TS3 for Si–Ge bond cleavage in SiH(OH)2-GeH3 (SiGe cluster model) by aqueous HF2⁻, 3 further explicit waters, etchant at 1 mol/L, associative path; at this point: 3 H transfers / B3LYP-D4/C-PCM / length of the Si–Ge bond to the leaving group: 4.161 Å / magnitude of the imaginary frequency ν‡: 1342 1/cm
the aqueous reaction Si(CH3)2(NH2)(NHSiH3) + HF → SiF(CH3)2(NH2) + SiH3(NH2), undissociated molecules at 1 mol/L in pure water, no explicit solvent / DLPNO-CCSD(T)/CBS//B3LYP-D4 plus ωB97M-V/SMD solvation (remark: checked against only a few measurements; the continuum hydrates HF too weakly) / ΔrG(25 °C): -85.4 kJ mol⁻¹
silicon–palladium neutral-atom pair in isolation, lowest electronic state found, relative to the separate atoms / scalar-relativistic Hartree-Fock (remark: not checked against measurements) / interatomic potential energy U(r) at r = 1.1 Å: 61.10 eV / interatomic potential energy U(r) at r = 1.2 Å: 37.19 eV / interatomic potential energy U(r) at r = 1.3 Å: 22.61 eV / interatomic potential energy U(r) at r = 1.4 Å: 13.59 eV / interatomic potential energy U(r) at r = 1.5 Å: 7.941 eV / interatomic potential energy U(r) at r = 1.6 Å: 4.372 eV
adsorbate-free Ru(0001), Ga atom (bonded to 3 C, and to 3 Ru of the surface) of intact adsorbed GaEt3, coverage 0.99 per nm² / PBEsol ΔSCF on r²SCAN+rVV10 geometries (remark: not checked against measurements; at best metastable, as a reacted form is lower) / core-level Ga 2p3/2 binding-energy shift (relative to Ga bonded to 3 C in gaseous GaEt3, after adding the adsorbate-free surface's work function): -1.57 eV
amorphous HfO2 with 6.7 OH per 100 Å² of surface, reaction O-H* + HfCl4 → O-HfCl3* + HCl at a full inhibitor layer of 2,2,6,6-tetramethyl-3,5-heptanedione (enol) (bound by Hthd + OH* → C11H19O2* + H2O; 1.7 per nm²), 1.19 nm² cell, gas at 10 Pa / transition-state theory on HSE06-D3(BJ)//r²SCAN+rVV10 (remark: not checked against measurements; a surface atom is drawn up, over an unknown barrier; an unconfirmed saddle; one patch of a glass that a learned potential made; with estimated vibrations) / common logarithm of the forward reaction rate coefficient (per second, from the adsorbed state) at 250 °C: 2.5
an isolated pair of neutral Mn and Xe atoms, lowest electronic state found, relative to the separate atoms / scalar-relativistic ωB97M-V (remark: not checked against measurements) / interatomic potential energy U(r) at r = 0.7 Å: 659.5 eV / interatomic potential energy U(r) at r = 0.8 Å: 413.3 eV / interatomic potential energy U(r) at r = 0.9 Å: 267.2 eV / interatomic potential energy U(r) at r = 1 Å: 172.6 eV / interatomic potential energy U(r) at r = 1.1 Å: 113.1 eV / interatomic potential energy U(r) at r = 1.2 Å: 76.80 eV
Mg and Zr co-doped wurtzite AlN (8.33% and 8.33% of cation sites, respectively), stress-free, one quasi-random Al40Mg4Zr4N48 cell / DFT-r2SCAN (remark: not checked against measurements) / a-axis length: 3.178 Å / lattice parameter c: 5.013 Å
β-Si3N4(0001) with 6.0 NH2 and 6.0 NH per nm², etch step (*N)SiF3 + PF5(g) → *N(PF4) + SiF4(g) (PF5 breaking the last Si-N back bond; once the site has reacted with 2 HF; the site also has a dative bond), 1.50 nm² cell / r²SCAN+rVV10 (remark: not checked against measurements; the reference surface relaxed to a lower form) / adsorption energy of the reactant in the initial state, negative when bound: -0.35 eV
the reaction Al(CH3)F2* → AlF2* + CH3* on Mo(110) / harmonic transition-state theory on optB88-vdW//rev-vdW-DF2 (remark: the same calculation in rev-vdW-DF2 missed its lab check on barriers; no saddle, as the path falls straight to the products) / log10 kf(200 °C) in s⁻¹: 10.5 / log10 kf(300 °C) in s⁻¹: 10.6 / log10 kf(400 °C) in s⁻¹: 10.8 / base-10 logarithm of the per-site reverse rate constant in s⁻¹ at 300 °C and unit coverages: 9.1 / common logarithm of the reaction probability per molecule striking the surface from the gas at 300 °C: 0.0
the gas-phase dissociative ionization e⁻ + TeHBr → TeH⁺ + Br + 2 e⁻ / r²SCAN-D4//ωB97X-D3(BJ) (remark: not checked against measurements) / thermodynamic threshold (T = 0 K): 11.13 eV
rearranged form of bare C54-TiSi2(001), after adsorbing 7.7 Cl per nm², reaction Cl(g) → Cl(surface), 1.57 nm² cell / RPBE//r²SCAN+rVV10 (remark: not checked against measurements; a rebuilt layer, which a real surface needn't reach) / mean ΔE_rxn from zero up to this coverage: -3.18 eV
amorphous Ta2O5 with 4.7 OH per 100 Å² of surface, reaction [C5H13O2Si]* + Ru(tmm)(CO)3 → [C5H13O2Si]Ru(tmm)(CO)2* + CO (Ru(tmm)(CO)3 = tricarbonyl(trimethylenemethane)ruthenium) at a full inhibitor layer of trimethoxy(propyl)silane (bound by Si(nPr)(OMe)3 + H* → SiC5H13O2* + CH4O; 1.6 per nm²), less one molecule per cell,, 1.27 nm² cell / ωB97M-V//r²SCAN+rVV10 (remark: not checked against measurements; an unconfirmed saddle; one patch of a glass that a learned potential made; the slab has a lower form) / apparent activation energy relative to the separated reactants: 1.18 eV / activation energy from the adsorbed state: 1.94 eV
rutile TiO2 in No. 136, interstitial sodium atom (Na_i) / r²SCAN with HSE06 band edges (remark: a lower state may be missing; a further charge may be stable) / highest stable defect charge state: 1 e / lowest stable defect charge state: 0.00 e
Rh in No. 225, free-standing [111] nanowire (d = 0.8 nm), 24 atoms per repeat / PBEsol on rescaled r²SCAN geometries (remark: not checked against measurements) / E − E_bulk per atom at 0 K: 1.283 eV atom⁻¹ / energy relative to bulk, normalised to the nominal surface area (T = 0 K): 3.02 J m⁻²
the Ta-terminated rock-salt TaN(111) / CsCl-type NiAl(110) junction, listed from the bottom up, matched at 11:8 surface cells, strained by up to 1.8%, each crystal's close-packed rows turned from the last one's by 8° / DFT-PBEsol (remark: the same calculation in r2SCAN missed its lab check; an idealized interface) / Wad (NiAl on TaN): 4.19 J m⁻²
Si2CN4 in No. 41, interstitial boron atom (B_i) / G0W0@r²SCAN + r²SCAN relaxation energies (remark: a lower state may be missing; an unsure finite-size correction; the host's gap may be too narrow; not converged with the cell's size; not checked against measurements) / E(3+/+) - E_VBM: 1.32 eV
gaseous CHClBrI, name: bromochloroiodomethane / binary-encounter-Bethe (BEB) theory on Hartree-Fock orbitals with an ωB97M-V threshold (remark: not checked against measurements) / σ_max (total electron-impact ionization): 14.0 Å² / electron ionization (EI) cross-section peak energy: 64 eV
isolated Ir adatom at an Al-alloyed A-type step edge on Ir(111) (Al in alternate edge sites) / transition-state theory on r²SCAN+rVV10 (remark: this method missed its lab check on barriers; the adatom is metastable, as it's lower once it enters or rearranges the surface; the added element's arrangement is assumed) / step-edge diffusion hop rate per path along the lower side of the step at 25 °C: 7.1e-10 s⁻¹ / step-edge diffusion hop rate per path along the lower side of the step at 100 °C: 1.5e-05 s⁻¹ / step-edge diffusion hop rate per path along the lower side of the step at 250 °C: 1.3 s⁻¹ / step-edge diffusion hop rate per path along the lower side of the step at 400 °C: 730 s⁻¹
surface reaction CH3CCH_ads → CH3CC_ads + H_ads on Al3Sc(111), Al/Sc termination / harmonic transition-state theory on optB88-vdW//rev-vdW-DF2 (remark: the same calculation in rev-vdW-DF2 missed its lab check on barriers) / log10 kf(200 °C) in s⁻¹: -0.3 / log10 kf(300 °C) in s⁻¹: 2.1 / log10 kf(400 °C) in s⁻¹: 3.8 / base-10 logarithm of the per-site reverse rate constant in s⁻¹ at 300 °C and unit coverages: 3.9 / common logarithm of the reaction probability per molecule striking the surface from the gas at 300 °C: 0.0
gas-phase dissociation SbH2(SiMe3)⁻ → SbH(SiMe3)⁻ + H / ωB97M-V//ωB97X-D3(BJ) (remark: not checked against measurements; the ion is at best metastable) / energy of dissociation at 0 K: 0.72 eV
(2×1)-reconstructed Si(100) surface with each dimer atom capped by a single H, gain peak (mostly the symmetric C-H stretch of CH3 bonded to N) in the infrared difference spectrum (after less before, reacting groups only, field normal to the surface, 20 cm-1 line width) of the step Si-H* + HfCp(NMe2)3 → Si-Hf(C5H5)(NMe2)2* + HNMe2, 1.2 nm² cell / r²SCAN+rVV10 (remark: the product may have lower forms) / harmonic wavenumber: 2944 1/cm
gas-phase dissociative ionization e⁻ + MoO2Cl(NMe2) → MoO2(NMe2)⁺ + Cl + 2 e⁻ / ωB97M-V//ωB97X-D3(BJ) (remark: not checked against measurements) / thermodynamic threshold (T = 0 K): 12.34 eV
alpha-WB in No. 141, r2SCAN structure / PBEsol + Boltzmann transport with a constant relaxation time (remark: the same calculation in r2SCAN missed its lab check on Hall coefficients for a constant mean free path) / ordinary RH (B ∥ a, B → 0, 295 K): -1.27 ×10⁻¹⁰ m³/C / weak-field ordinary Hall constant at 295 K for a c-axis field (positive if hole-like): -0.491 ×10⁻¹⁰ m³/C / ordinary ⟨RH⟩ (295 K, B → 0, orientation average): -1.01 ×10⁻¹⁰ m³/C
Co(0001) with an adatom, reaction Co(CH3COO)* → Co(CH3COO)(g) at the added Co atom (originally bonded to 3 Co), 1.31 nm² cell / RPBE//r²SCAN+rVV10 (remark: not checked against measurements; its electronic state is in doubt) / E_des of the etch product: 3.03 eV
low quartz (SiO2), antimony incorporated on the silicon sublattice (SbSi) / DD-RSH-CAM (remark: a charge may not be stable; this method missed its lab check on levels) / emission FWHM at 300 K for hole capture in charge state 0: 1.02 eV
gas-phase dissociative ionization e⁻ + SiMeCl → SiMe + Cl⁺ + 2 e⁻ / ωB97M-V//ωB97X-D3(BJ) (remark: not checked against measurements) / thermodynamic threshold (T = 0 K): 17.62 eV
SiC in No. 186, (4,1) stacking fault on (0001), 4H polytype, Zhdanov numbers counted towards the Si face, repeated every 53 Å / HSE06 on r²SCAN geometries / computed bandgap of the fault-free crystal: 3.139 eV
amorphous In-Ga-Zn-O (In:Ga:Zn = 4:2:3), O atom (bonded to 2 In and 2 Zn at 1.94 to 2.22 Å), defect-free, quenched sample 3 / r²SCAN with semicore states (remark: such values missed their lab check; a learned potential made the glass) / nuclear quadrupole coupling constant C_Q of ¹⁷O: -1.59 MHz
amorphous In-Ga-Zn-O (In:Ga:Zn = 3:1:2), O atom (neighbours Ga at 1.88 Å (which has 3 O), Zn at 1.96 Å (4 O), In at 2.24 Å (5 O), Zn at 2.31 Å (4 O); 2.24 Å from the defect) at an O vacancy (charge 0; the missing O was bonded to 2 In, 1 Ga and 1 Zn; nearest metals Ga at 1.5 Å, In at 1.9 Å, Zn at 2.0 Å, In at 2.6 Å and Ga at 3.0 Å) / r²SCAN ΔSCF (remark: not checked against measurements; a learned potential made the glass) / oxygen 1s core-level binding energy minus its mean value in the film without defects: 0.03 eV
HBr/α-MoO3(010) adsorption system, bare surface, coverage 0.77 per nm², intact / r²SCAN+rVV10 / surface preparation energy (distortion to the adsorption geometry): 0.01 eV / deformation energy of the adsorbate: 0.00 eV / interaction term of the adsorption energy, with adsorbate and surface in their deformed geometries: -0.20 eV / Ec^nl contribution to E_ads: -0.13 eV / ΔZPE_ads: 0.02 eV / maximum adsorbate vibrational wavenumber (harmonic approximation): 2619 1/cm
Ca and Zr co-doped wurtzite GaN (8.33% and 8.33% of cation sites, respectively), (0001) film at +2% biaxial strain, one quasi-random Ga40Ca4Zr4N48 cell / DFT-PBEsol (remark: not checked against measurements) / electromechanical coupling factor kt²: 6.9 %
gas-phase dissociation Mo(NMe2)2 → Mo(NMe2) + NMe2 / r²SCAN-D4//ωB97X-D3(BJ) (remark: not checked against measurements) / bond dissociation energy (BDE) at 0 K: 3.02 eV